{"compound": "tetragonal RbIF", "space_group": "I4/mmm", "method": "HSE06 hybrid DFT", "formation energy [eV atom⁻¹]": -1.85}
{"compound": "Zn3STe2", "space_group": "P-3m1", "method": "r2SCAN meta-GGA", "formation energy [eV atom⁻¹]": -0.32}
{"compound": "tetragonal Au2ZnGeSe4", "space_group": "I-42m", "method": "r2SCAN+SOC", "formation energy [eV atom⁻¹]": -0.21}
{"compound": "rhombohedral CuSiAsTe", "space_group": "R3m", "method": "r2SCAN+SOC", "formation energy [eV atom⁻¹]": -0.03}
{"compound": "Y2ZnIn", "space_group": "P4/mmm", "method": "r2SCAN meta-GGA", "formation energy [eV atom⁻¹]": -0.53}
{"compound": "tetragonal KGeO3", "space_group": "P4mm", "method": "SevenNet-0 (machine-learned potential)", "formation energy [eV atom⁻¹]": -1.38}
{"compound": "hexagonal V4MgC2Sb", "space_group": "P-6m2", "method": "HSE06 hybrid DFT", "remark": "doubtful: it includes the strain energy of another functional's geometry", "formation energy [eV atom⁻¹]": -0.34}
{"compound": "BaTa2O6", "space_group": "Pbam", "method": "SOGGA", "formation energy [eV atom⁻¹]": -3.03}
{"compound": "tetragonal Y2LuGaN", "space_group": "P4/mmm", "method": "r2SCAN meta-GGA", "formation energy [eV atom⁻¹]": -1.13}
{"compound": "rhombohedral MgSnTe2", "space_group": "R-3m", "method": "DFT (PBEsol)", "formation energy [eV atom⁻¹]": -0.53}
{"compound": "tetragonal Li2InGaTe4", "space_group": "I-4", "method": "HSE06 hybrid DFT", "formation energy [eV atom⁻¹]": -0.76}
{"compound": "hexagonal TaPdGe", "space_group": "P63mc", "method": "MS2", "formation energy [eV atom⁻¹]": -0.33}
{"compound": "hexagonal Na3Sr3AsSb2", "space_group": "P-62m", "method": "DFT-LDA", "formation energy [eV atom⁻¹]": -0.97}
{"compound": "cubic Rb2NaCdF6", "space_group": "Fm-3m", "method": "r2SCAN+SOC", "formation energy [eV atom⁻¹]": -2.55}
{"compound": "orthorhombic CaCuZn", "space_group": "Imma", "method": "r2SCAN meta-GGA", "formation energy [eV atom⁻¹]": -0.17}
{"compound": "tetragonal RuTiAl", "space_group": "I4mm", "method": "TM", "formation energy [eV atom⁻¹]": -0.59}